With r²SCAN+rVV10, we obtain for GdOBr (P4/nmm) a density of 6.89 g/cm^3, an energy above the convex hull of competing phases of -133 meV/atom and a cohesive energy E$_c$ of 6.09 eV per atom. Calculations on Ac4Cu3IrO12 (C2/m) with DFT-r2SCAN yield a density of 9.76 g/cm^3, a cohesive energy E$_c$ of 5.61 eV per atom and a D(E$_F$) of 0.188 per eV per atom.